Calculated properties

At the MACE-MPA-0 (machine-learned potential) level, the (100) surface of InGeTe3 in P21/m (11.1 Å film) shows an E_surf of 0.04 J/m². At the DFT (PBEsol) level, Mg2Zr2PdAuIn2 in P-4m2 shows a theoretical bandgap of 0.00 eV.